Calculated properties

the strontium sulfide SrS (space group Fm-3m) (using the SrSe cell parameters) was studied in PET-OMat-S (machine-learned potential) (remark: without LO-TO splitting), where its top zone-centre optical mode equals 125 cm^-1. When unstrained SrS (Fm-3m) is measured, the zone-centre TO phonon is 185 cm⁻¹.